Relaxed structures from a DFT study of interstitial Li at the As core of the 90° Shockley partial in GaAs (F-43m)

They can include metastable forms and reference structures, such as a clean host or a free molecule. Learned potentials proposed many of the starting structures, and made any amorphous part.

The host after the guest has left (288 As and 288 Ga atoms), relaxed in r2SCAN:
576
Lattice="19.6274 -19.6999 0.0151 21.968 19.6999 -0.0305 0 0 16.0337" pbc="T T T"
As 20.421 -16.834 0.024
Ga 22.709 -15.994 0.02
As 15.66 -13.556 0.02
As 22.612 -13.54 0.008
Ga 17.979 -12.727 0.016
As 10.974 -10.267 0.024
As 17.963 -10.265 0.009
Ga 20.283 -9.442 0.002
Ga 8.607 -6.129 0.02
As 8.52 -3.665 0.025
Ga 3.829 -2.875 0.026
Ga 1.134 0.413 0.035
Ga 27.731 0.365 0.021
As 28.106 2.826 -0.005
As 35.397 2.822 0.016
Ga 30.498 3.604 0.038
Ga 23.476 3.7 -0.014
Ga 37.723 3.68 -0.006
As 30.576 6.095 0.025
As 16.713 6.18 -0.011
As 23.585 6.158 -0.013
Ga 32.916 6.938 0.012
Ga 25.915 6.975 -0.007
As 19.03 9.436 -0.009
As 25.952 9.437 -0.006
Ga 14.435 10.214 0
Ga 21.33 10.26 -0.01
Ga 28.28 10.252 0.005
As 14.408 12.648 0.02
As 21.295 12.712 -0.003
As 28.258 12.721 -0.003
Ga 16.691 13.479 0.025
Ga 23.597 13.536 -0.005
As 23.496 15.992 -0.002
Ga 18.848 16.808 0.023
As 36.23 -3.782 0.093
As 3.486 -0.42 0.082
As 38.15 -0.436 0.054
Ga 7.905 0.425 0.076
Ga 35.8 0.383 0.233
Ga 13.899 0.615 0.242
Ga 11.629 0.619 1.329
As 29.107 -0.487 1.826
Ga 12.184 -6.071 1.949
As 12.245 -3.581 1.863
Ga 28.505 -2.856 1.949
As 10.962 2.937 1.9
Ga 8.701 7.026 1.941
As 16.97 -16.822 2.032
Ga 19.271 -15.989 2.028
As 19.163 -13.535 2.02
As 26.041 -13.496 1.987
Ga 14.486 -12.733 2.029
Ga 21.466 -12.712 2.011
As 14.477 -10.255 2.015
As 21.441 -10.257 2.005
As 28.312 -10.244 1.974
Ga 30.624 -9.486 1.979
Ga 9.818 -9.403 2.032
Ga 16.809 -9.433 2.017
Ga 23.743 -9.425 1.999
As 30.616 -7.062 1.971
As 16.85 -6.966 2.018
As 23.783 -6.975 1.991
As 9.835 -6.907 2.02
Ga 19.188 -6.156 2.006
Ga 26.093 -6.16 1.977
Ga 32.889 -6.222 2.034
As 5.04 -3.674 2.037
As 19.314 -3.697 2.01
As 26.205 -3.711 1.963
Ga 21.654 -2.863 1.993
Ga 14.683 -2.829 1.978
As 21.933 -0.412 2.001
Ga 17.49 0.417 2.013
Ga 24.274 0.426 1.979
Ga 39.319 0.427 2.005
As 31.838 2.765 2.002
As 4.231 2.876 2.011
As 17.714 2.868 1.99
As 24.619 2.874 1.99
Ga 34.21 3.629 2.025
Ga 20.022 3.698 1.989
Ga 26.994 3.686 1.999
Ga 6.483 3.767 1.967
Ga 13.21 3.825 1.967
As 34.126 6.112 2.009
As 13.268 6.242 1.989
As 20.13 6.152 1.988
As 27.077 6.151 1.999
Ga 29.432 6.935 2.032
Ga 15.578 6.985 1.991
Ga 22.441 6.984 1.99
As 15.587 9.418 1.997
As 22.48 9.441 1.995
As 29.464 9.426 2.011
Ga 17.882 10.233 2
Ga 24.794 10.268 1.997
As 17.852 12.675 2.014
As 24.773 12.729 2.001
Ga 20.133 13.523 2.002
Ga 27.089 13.562 2.003
As 20.03 15.975 2.007
Ga 22.308 16.81 1.999
As 22.01 19.269 2.005
As 32.833 -3.779 2.072
Ga 35.073 -2.892 2.079
Ga 7.357 -2.806 2.069
As 15.185 -0.409 2.057
Ga 32.064 0.289 2.076
Ga 4.649 0.432 2.076
As 34.636 -0.461 2.231
As 7.039 -0.349 2.208
As 11.76 -0.368 3.664
Ga 27.849 0.337 3.761
As 29.483 -3.901 3.937
Ga 11.182 -2.769 3.92
As 25.465 -0.418 3.925
Ga 9.852 3.817 3.932
As 9.844 6.244 3.94
As 20.428 -16.823 4.04
Ga 22.717 -15.988 4.031
As 15.695 -13.527 4.032
As 22.613 -13.539 4.018
Ga 18.009 -12.709 4.027
Ga 24.903 -12.711 4.007
As 10.985 -10.267 4.03
As 17.983 -10.251 4.018
As 24.87 -10.267 4.001
Ga 27.166 -9.463 3.985
Ga 13.309 -9.4 4.013
Ga 20.299 -9.433 4.011
As 20.345 -6.976 4.004
As 27.175 -7.033 3.983
As 13.332 -6.907 3.989
Ga 29.484 -6.307 3.978
Ga 15.689 -6.121 4.021
Ga 22.661 -6.144 3.994
Ga 8.68 -6.017 4.03
As 36.26 -3.754 4.03
As 15.783 -3.651 4.028
As 22.792 -3.69 3.986
As 8.705 -3.504 4.037
Ga 3.803 -2.881 4.031
Ga 18.167 -2.86 4.012
Ga 25.116 -2.859 3.959
As 3.469 -0.424 4.037
As 38.269 -0.419 4.025
Ga 1.141 0.426 4.031
Ga 20.843 0.422 4.023
Ga 35.959 0.439 4.019
As 28.193 2.795 3.964
As 14.286 2.88 3.955
As 21.142 2.871 3.994
As 35.467 2.871 4.031
As 7.567 2.998 3.994
Ga 30.636 3.504 4.038
Ga 16.586 3.687 3.989
Ga 23.476 3.709 3.983
Ga 37.776 3.717 4.016
As 30.621 6.034 4.02
As 16.685 6.137 3.992
As 23.591 6.169 3.992
Ga 32.944 6.937 4.013
Ga 12.139 7.031 3.991
Ga 18.988 6.96 3.993
Ga 25.921 6.995 3.992
As 19.022 9.408 3.998
As 12.134 9.456 3.987
As 25.971 9.464 3.998
Ga 14.443 10.223 3.994
Ga 21.319 10.25 3.998
Ga 28.304 10.299 4
As 14.426 12.655 3.999
As 21.288 12.704 4.005
As 28.314 12.785 4
Ga 16.703 13.499 4.008
Ga 23.587 13.531 4.003
As 23.477 15.987 4.006
Ga 18.886 16.816 4.01
Ga 31.705 -3.032 4.13
As 18.494 -0.413 4.066
Ga 14.062 0.414 4.053
Ga 8.057 0.614 4.273
As 31.327 -0.623 4.545
Ga 10.321 0.612 5.348
As 29.008 -0.583 5.704
Ga 28.498 -2.976 5.929
Ga 24.364 0.427 5.936
As 10.941 2.934 5.912
Ga 27.003 3.674 5.936
As 19.165 -13.536 6.038
As 26.039 -13.495 6.026
Ga 14.511 -12.71 6.035
Ga 21.468 -12.715 6.028
As 21.441 -10.259 6.018
As 14.491 -10.239 6.016
As 28.314 -10.247 5.99
Ga 30.619 -9.464 6.01
Ga 9.819 -9.402 6.028
Ga 16.822 -9.428 6.021
Ga 23.743 -9.428 6.004
As 16.865 -6.966 6.011
As 23.78 -6.977 6
As 30.623 -7.038 6.004
As 9.834 -6.908 6.032
Ga 32.93 -6.284 6.032
Ga 19.201 -6.152 6.008
Ga 26.089 -6.171 5.988
Ga 12.181 -6.068 6.013
As 5.014 -3.696 6.028
As 19.334 -3.695 6
As 26.183 -3.723 5.975
As 12.235 -3.574 6.008
Ga 21.677 -2.861 5.99
Ga 35.136 -2.924 6.026
Ga 7.324 -2.826 6.024
As 34.962 -0.453 5.997
As 22.015 -0.415 5.985
Ga 39.34 0.427 6.047
As 4.221 2.887 6.028
As 17.692 2.861 5.999
As 24.633 2.877 5.971
Ga 13.233 3.732 5.966
Ga 20.01 3.69 5.992
Ga 34.257 3.68 6.044
Ga 6.489 3.768 6.026
As 20.123 6.148 5.999
As 27.085 6.144 5.979
As 34.159 6.148 6.018
As 13.256 6.176 5.982
Ga 29.433 6.947 5.985
Ga 8.705 7.018 5.961
Ga 15.559 6.966 5.99
Ga 22.435 6.98 5.992
As 15.581 9.404 5.992
As 22.474 9.437 6.001
As 29.463 9.435 5.996
Ga 17.878 10.226 5.998
Ga 24.788 10.261 5.999
As 17.854 12.669 5.999
As 24.763 12.721 6.005
Ga 20.135 13.525 6.01
Ga 27.077 13.546 5.998
As 20.036 15.979 6.015
Ga 22.315 16.818 6.017
As 22.047 19.281 6.028
As 16.97 -16.823 6.066
Ga 19.273 -15.993 6.055
As 32.917 -3.86 6.054
Ga 14.646 -2.798 6.056
As 6.782 -0.407 6.107
Ga 4.486 0.434 6.067
Ga 17.326 0.419 6.066
As 31.941 2.775 6.079
As 14.93 -0.345 6.193
Ga 32.678 0.381 6.279
As 10.194 -0.397 7.67
Ga 27.924 0.414 7.847
Ga 10.835 -2.794 7.922
As 25.521 -0.414 7.907
As 28.181 2.861 7.933
Ga 9.868 3.785 7.931
As 15.677 -13.543 8.05
As 22.616 -13.536 8.036
Ga 17.993 -12.718 8.044
Ga 24.897 -12.67 8.02
As 10.982 -10.254 8.037
As 17.973 -10.255 8.032
As 24.88 -10.229 8.012
Ga 13.317 -9.43 8.024
Ga 20.292 -9.434 8.023
Ga 27.185 -9.422 7.994
As 13.362 -6.951 7.997
As 20.338 -6.974 8.017
As 27.215 -6.978 7.996
Ga 15.712 -6.151 8.02
Ga 29.522 -6.188 8.004
Ga 8.605 -6.127 8.036
Ga 22.659 -6.145 8.007
As 36.273 -3.802 8.008
As 8.517 -3.663 8.043
As 15.839 -3.69 8.012
As 22.793 -3.686 7.999
As 29.584 -3.738 7.984
Ga 3.827 -2.874 8.049
Ga 18.204 -2.875 8.01
Ga 25.123 -2.855 7.98
As 18.544 -0.429 8.004
Ga 20.881 0.419 7.978
Ga 35.988 0.41 7.997
As 7.621 2.893 8.007
As 21.145 2.869 7.991
As 14.352 2.998 8.002
Ga 30.581 3.636 7.988
Ga 23.48 3.701 7.973
Ga 16.642 3.751 7.998
As 30.595 6.118 7.991
As 9.837 6.216 7.961
As 16.711 6.183 7.997
As 23.586 6.159 7.992
Ga 12.137 6.996 7.985
Ga 19.007 6.995 8.002
Ga 25.917 6.971 7.982
Ga 32.935 6.955 8.009
As 12.134 9.426 7.99
As 19.028 9.44 8.009
As 25.952 9.435 8
Ga 14.446 10.189 8.002
Ga 21.328 10.263 8.006
Ga 28.277 10.257 7.999
As 14.435 12.615 8.015
As 21.294 12.715 8.016
As 28.255 12.725 8.005
Ga 16.713 13.461 8.004
Ga 23.596 13.539 8.014
As 23.494 15.994 8.022
Ga 18.886 16.797 8.026
As 20.421 -16.83 8.069
Ga 22.709 -15.991 8.052
Ga 31.907 -3.051 8.106
As 3.485 -0.419 8.115
As 38.281 -0.439 8.066
Ga 1.136 0.417 8.098
Ga 7.901 0.424 8.094
As 35.436 2.834 8.066
Ga 37.752 3.694 8.055
Ga 13.896 0.615 8.262
As 32.496 -0.675 8.492
Ga 11.629 0.617 9.344
As 34.682 -0.652 9.768
As 12.246 -3.578 9.88
As 28.795 -0.44 9.939
Ga 24.35 0.424 9.932
As 10.963 2.934 9.916
As 19.146 -13.557 10.049
As 26.041 -13.497 10.008
Ga 21.453 -12.721 10.038
As 14.463 -10.286 10.037
As 21.436 -10.265 10.026
As 28.307 -10.244 9.996
Ga 16.795 -9.452 10.038
Ga 30.613 -9.483 10.007
Ga 9.819 -9.401 10.044
Ga 23.74 -9.425 10.02
As 30.609 -7.055 10.007
As 16.847 -6.979 10.037
As 23.784 -6.973 10.012
As 9.835 -6.906 10.036
Ga 19.185 -6.162 10.023
Ga 26.093 -6.151 9.999
Ga 12.184 -6.068 9.968
As 19.321 -3.699 10.024
As 26.204 -3.697 9.992
Ga 35.148 -3.057 10.025
Ga 21.665 -2.862 10.002
Ga 28.517 -2.896 9.99
Ga 14.685 -2.826 9.995
As 21.985 -0.413 9.985
Ga 17.498 0.42 10.025
As 31.636 2.813 10.039
As 4.235 2.873 10.036
As 17.718 2.873 10.004
As 24.623 2.874 9.972
Ga 34.075 3.565 10.036
Ga 20.029 3.7 10.001
Ga 26.987 3.678 9.958
Ga 6.485 3.766 9.988
Ga 13.211 3.822 9.982
As 27.08 6.147 9.983
As 34.077 6.068 10.014
As 13.27 6.237 10.005
As 20.131 6.156 10.005
Ga 8.699 7.025 9.962
Ga 15.583 6.973 10.005
Ga 22.445 6.982 10.002
Ga 29.422 6.966 9.997
As 15.594 9.401 10.006
As 22.478 9.44 10.012
As 29.458 9.446 10.005
Ga 17.88 10.243 10.017
Ga 24.795 10.261 10.009
As 17.844 12.688 10.029
As 24.769 12.724 10.02
Ga 20.13 13.523 10.022
Ga 27.087 13.555 10.02
As 20.023 15.968 10.037
Ga 22.299 16.807 10.026
As 21.972 19.258 10.049
As 16.944 -16.886 10.083
Ga 19.242 -16.013 10.076
Ga 14.449 -12.777 10.051
Ga 32.921 -6.358 10.054
As 32.922 -3.954 10.094
As 5.035 -3.68 10.059
Ga 7.353 -2.81 10.088
As 15.192 -0.406 10.072
Ga 4.645 0.428 10.108
Ga 31.071 0.407 10.101
As 7.036 -0.353 10.229
Ga 39.236 0.343 10.173
As 11.762 -0.368 11.68
Ga 11.182 -2.769 11.936
Ga 27.696 0.435 11.949
Ga 9.856 3.811 11.947
As 22.614 -13.539 12.037
Ga 17.932 -12.788 12.047
Ga 24.905 -12.701 12.025
As 10.976 -10.273 12.047
As 17.944 -10.311 12.036
As 24.881 -10.251 12.019
Ga 20.268 -9.467 12.029
Ga 13.299 -9.411 12.03
Ga 27.179 -9.429 12.004
As 20.327 -7.002 12.021
As 27.203 -6.984 12.005
As 13.329 -6.915 12.005
Ga 22.644 -6.157 12.013
Ga 29.51 -6.203 12.007
Ga 15.685 -6.127 12.036
Ga 8.679 -6.022 12.047
As 29.573 -3.754 11.999
As 15.784 -3.655 12.042
As 22.777 -3.7 12.005
Ga 18.169 -2.861 12.023
Ga 25.099 -2.865 11.996
As 25.379 -0.413 11.972
Ga 20.871 0.417 12.017
As 14.291 2.88 11.97
As 21.153 2.868 12.002
As 28.093 2.87 11.993
As 7.573 2.992 12.011
Ga 37.639 3.528 12.042
Ga 16.592 3.689 12.006
Ga 23.49 3.698 11.993
Ga 30.473 3.68 12.033
As 16.688 6.139 12.013
As 30.56 6.144 12.024
As 9.844 6.237 11.956
As 23.598 6.16 12.002
Ga 32.917 6.928 12.026
Ga 12.139 7.02 12.006
Ga 18.989 6.967 12.012
Ga 25.931 6.978 12.001
As 12.135 9.441 12.001
As 19.016 9.419 12.021
As 25.973 9.45 12.01
Ga 14.457 10.169 12.017
Ga 21.317 10.25 12.018
Ga 28.304 10.289 12.016
As 14.451 12.582 12.027
As 21.278 12.704 12.029
As 28.313 12.776 12.017
Ga 16.696 13.508 12.036
Ga 23.581 13.526 12.023
As 23.466 15.979 12.033
Ga 18.909 16.879 12.04
As 20.43 -16.841 12.065
Ga 22.715 -15.99 12.051
As 15.596 -13.665 12.052
As 36.279 -3.745 12.075
As 8.705 -3.509 12.053
Ga 31.868 -2.976 12.053
Ga 3.794 -2.889 12.054
As 32.03 -0.507 12.075
As 37.92 -0.468 12.054
As 3.452 -0.433 12.064
As 18.513 -0.414 12.069
Ga 34.36 0.326 12.102
Ga 1.109 0.4 12.071
Ga 14.067 0.415 12.066
As 35.183 2.691 12.058
Ga 8.062 0.608 12.287
Ga 10.328 0.612 13.368
As 10.945 2.933 13.929
As 19.14 -13.564 14.048
As 26.038 -13.5 14.039
Ga 14.44 -12.785 14.047
Ga 21.448 -12.728 14.038
As 14.458 -10.294 14.027
As 21.43 -10.27 14.032
As 28.305 -10.257 14.003
Ga 16.791 -9.463 14.034
Ga 30.607 -9.483 14.014
Ga 9.816 -9.407 14.049
Ga 23.734 -9.429 14.018
As 30.604 -7.062 14.009
As 16.848 -6.993 14.025
As 23.775 -6.977 14.016
As 9.834 -6.912 14.049
Ga 32.913 -6.355 14.024
Ga 19.184 -6.17 14.022
Ga 26.082 -6.152 14.006
Ga 12.18 -6.07 14.027
As 32.898 -3.953 14.023
As 5.017 -3.705 14.044
As 19.318 -3.71 14.015
As 26.185 -3.701 14.003
As 12.236 -3.575 14.022
Ga 21.658 -2.873 14.01
Ga 28.495 -2.892 13.994
Ga 7.326 -2.832 14.039
As 21.976 -0.424 14.014
As 28.704 -0.435 13.981
Ga 39.178 0.334 13.978
Ga 24.306 0.43 13.999
Ga 30.988 0.396 14.016
As 31.606 2.798 14.044
As 4.23 2.882 14.039
As 17.699 2.861 14.015
As 24.609 2.876 14.01
Ga 13.237 3.729 13.981
Ga 20.021 3.686 14.007
Ga 26.967 3.69 14.023
Ga 6.493 3.764 14.039
As 20.128 6.144 14.013
As 34.066 6.061 14.045
As 13.26 6.172 13.997
As 27.071 6.154 14.019
Ga 8.702 7.01 13.973
Ga 15.563 6.962 14.019
Ga 22.443 6.971 14.01
Ga 29.414 6.962 14.045
As 15.582 9.399 14.034
As 22.477 9.43 14.018
As 29.456 9.443 14.031
Ga 17.872 10.239 14.025
Ga 24.793 10.251 14.017
As 17.835 12.687 14.04
As 24.764 12.711 14.021
Ga 20.121 13.529 14.037
Ga 27.079 13.536 14.018
As 20.012 15.977 14.049
Ga 22.292 16.816 14.042
As 21.958 19.267 14.048
As 16.93 -16.89 14.069
Ga 19.233 -16.021 14.052
Ga 35.107 -3.03 14.111
Ga 14.648 -2.798 14.069
As 6.79 -0.412 14.123
Ga 4.493 0.43 14.075
Ga 17.338 0.418 14.074
Ga 34.047 3.557 14.064
As 14.937 -0.345 14.205
As 34.553 -0.646 14.452
As 32.307 -0.668 15.728
As 10.197 -0.399 15.688
Ga 10.838 -2.797 15.938
Ga 9.87 3.785 15.946
Ga 24.893 -12.676 16.03
As 24.873 -10.237 16.024
Ga 13.309 -9.44 16.033
Ga 27.176 -9.436 16.006
As 13.357 -6.959 16.009
As 20.327 -6.984 16.032
As 27.197 -6.997 16.005
Ga 15.706 -6.157 16.032
Ga 22.645 -6.154 16.023
Ga 29.5 -6.221 16.005
As 29.54 -3.787 15.992
As 15.834 -3.695 16.027
As 22.767 -3.699 16.019
Ga 31.834 -3.06 15.996
Ga 18.197 -2.881 16.027
Ga 25.087 -2.863 16.012
As 18.529 -0.434 16.024
As 25.378 -0.417 16.016
Ga 20.859 0.418 16.009
As 7.624 2.893 16.023
As 21.141 2.866 16.017
As 14.353 2.999 16.02
Ga 16.645 3.748 16.018
As 9.838 6.215 15.974
Ga 12.139 6.993 15.997
Ga 19.009 6.991 16.017
As 12.134 9.421 15.996
